DFT results

| crystal | symmetry | system | method | work function [eV] |
|---|---|---|---|---|
| Mo$_{2}$W$_{3}$Nb(1 0 0) | Imma | - | DFT (r2SCAN) | 4.6 |
| ZnNi$_{3}$Sc$_{3}$(1 1 3) | Cmcm | spin polarisation off | DFT (r2SCAN) | 4.0 |
| AlHf$_{4}$P(1 1 2) | P4/mcc | - | DFT (r2SCAN) | 3.7 |
| Ga$_{2}$Ti$_{6}$N(1 1 2) | P4/mmm | - | DFT (r2SCAN) | 4.4 |
| SrCo2Ga3 | Cmcm | (110) surface | DFT (r2SCAN) | 3.2 |
| Fe$_{3}$ScSi$_{2}$(2 0 1) | Pmmn | - | DFT (r2SCAN) | 3.5 |
| SnHf$_{2}$(10-10) | P6$_{3}$/mmc | - | r2SCAN+rVV10 | 3.8 |
| Ir$_{3}$Si(1 0 3) | I4/mcm | - | DFT (r2SCAN) | 5.0 |
| SrKN$_{4}$(1 1 1) | C2/m | - | r2SCAN+rVV10 | 1.5 |
| In$_{4}$NiLa(1 0 0) | Cmcm | spin polarisation off | DFT (r2SCAN) | 4.0 |
| Hf2Te3 | R-3 | (10-11) surface | DFT (r2SCAN) | 4.1 |
| Y$_{2}$LaTe$_{4}$(0 2 3) | Cmcm | - | r2SCAN+rVV10 | 3.9 |
| PtHfSi(0 1 3) | Pnma | - | DFT (r2SCAN) | 4.4 |
| CuHf$_{2}$Si$_{2}$(0 0 1) | C2/m | - | DFT (r2SCAN) | 4.8 |
| diindium selenide(01-11) | P-3m1 | - | r2SCAN+rVV10 | 3.6 |
| MnFe2Co3 | P4/mmm | (110) surface | DFT (r2SCAN) | 4.8 |
| Ru$_{3}$YB$_{2}$(10-11) | P6/mmm | - | DFT (r2SCAN) | 4.1 |
| Sc6Sb5Te | C2/m | (131) surface | r2SCAN+rVV10 | 4.0 |
| PbSc$_{3}$B(2 1 0) | Pm-3m | - | DFT (r2SCAN) | 3.5 |
| SnSc$_{2}$Te(10-14) | R-3m | - | DFT (r2SCAN) | 4.1 |
| In$_{6}$AgBa(1 0 2) | P4/mmm | - | DFT (r2SCAN) | 3.9 |
| Nb$_{2}$SiC(10-10) | P6$_{3}$/mmc | - | DFT (r2SCAN) | 4.1 |
| Zr$_{2}$Hf$_{2}$C$_{3}$O(0001) | R-3m | - | DFT (r2SCAN) | 4.1 |
| SnPdSe(2 0 1) | P2$_{1}$3 | - | DFT (r2SCAN) | 4.5 |
| Al$_{4}$Mo$_{3}$Si$_{2}$(1 0 -2) | C2 | - | DFT (r2SCAN) | 4.6 |
| La2SbS5 | Pbam | (041) surface | DFT (r2SCAN) | 4.2 |
| NdTiGe | P4/nmm | (001) surface | DFT (r2SCAN) | 2.6 |
| PtFe$_{2}$(1 1 0) | I4/mmm | - | DFT (r2SCAN) | 4.8 |
| Ga3Te | R-3m | (10-11) surface | r2SCAN+rVV10 | 4.4 |
| IrFe$_{8}$(3 1 0) | I4/mmm | - | DFT (r2SCAN) | 4.0 |
| Ga$_{3}$Cu$_{5}$Sc$_{2}$(1 0 0) | Cmc2$_{1}$ | - | DFT (r2SCAN) | 4.2 |
| Al$_{3}$RhZr$_{2}$(21-31) | R-3m | - | DFT (r2SCAN) | 3.9 |